Simulation summary

DFT-HSE06 gives cubic Hf₂IrPd [No. 225] (keeping the Hf₂MnPd lattice) (remark: without LO-TO splitting) a highest phonon wavenumber at q = 0 (without LO–TO splitting) of 157 cm⁻¹. DFT-PBEsol gives rhombohedral BeZnSeTe [No. 160] (under uniaxial strain of +4.5% in the [11̄00] direction) (remark: without LO-TO splitting) a highest phonon wavenumber at q = 0 (without LO–TO splitting) of 514 cm⁻¹. DFT-PBEsol gives monoclinic Sb₃AlNAs₃ [No. 8] (+1.5% equibiaxial strain in (001)) (remark: without LO-TO splitting) a highest phonon wavenumber at q = 0 (without LO–TO splitting) of 660 cm⁻¹. LC-ωPBE predicts that orthorhombic Cs₂NaLiZn₂Se₄ [No. 21] (remark: without LO-TO splitting) has a highest phonon wavenumber at q = 0 (without LO–TO splitting) of 411 cm⁻¹. PET-OMat-S (machine-learned potential) predicts that orthorhombic Na₂V₂Br₅Cl [No. 38] (remark: not the ground state; without LO-TO splitting) has a highest phonon wavenumber at q = 0 (without LO–TO splitting) of 285 cm⁻¹. DFT-r2SCAN predicts that L12 MnPt₃ (-0.8% equibiaxial strain in (110)) (remark: without LO-TO splitting) has a highest phonon wavenumber at q = 0 (without LO–TO splitting) of 216 cm⁻¹. HISS predicts that cubic TiOs₂Sn [No. 225] (keeping the TiOs₂Ge lattice) (remark: without LO-TO splitting) has a highest phonon wavenumber at q = 0 (without LO–TO splitting) of 307 cm⁻¹. DFT-PBEsol gives rhombohedral Ag₃NbS₃Se [No. 160] (remark: without LO-TO splitting) a highest phonon wavenumber at q = 0 (without LO–TO splitting) of 386 cm⁻¹.